First-principles data

Crystal	Symmetry	Case	Theory	Magnetic moment per atom [μ_B/atom]
UCu2Si2	I4/mmm	(100) surface, 3.9 Å film	PBEsol	0.56